| formula | symmetry | method | remark | bulk elastic modulus [GPa] |
|---|---|---|---|---|
| VPt3 | Pm-3m | r²SCAN | - | 251 |
| Mn2Ag3Al | P4mm | PET-OMat-S (machine-learned potential) | - | 91 |
| BiSb3P4S4 | P1 | rVV10 | - | 21 |
| CrV2CN2 | I4/mmm | PET-OMat-S (machine-learned potential) | not the ground state | 265 |
| La2RhCuGe4 | Amm2 | SevenNet-0 (machine-learned potential) | - | 90 |
| Ni2AgCu3 | P4/mmm | r²SCAN | - | 163 |
| Mn4Se3S | P-43m | r²SCAN | not the ground state | 58 |
| VMoB | Cmcm | PET-OMat-S (machine-learned potential) | - | 255 |